Simulation summary

InGaZnO4 (amorphous, low density, 4.75 g/cm³), H atom (of a hydroxyl; nearest O at 0.993 and 1.84 Å; its O has Zn at 2.01 Å (which has 4 O), Ga at 2.15 Å (5 O), In at 2.30 Å (5 O)) at interstitial H (charge +1; as a hydroxyl; nearest metals Zn at 2.5 Å, Ga at 2.6 Å, Zn at 2.6 Å, In at 2.6 Å and In at 2.8 Å) by HSE06 on r2SCAN geometries (remark: such values missed their lab check, which had only other elements; a learned potential made the glass) -> ²H quadrupolar coupling constant (C_Q) 0.216 MHz, electric-field-gradient (EFG) asymmetry η 0.02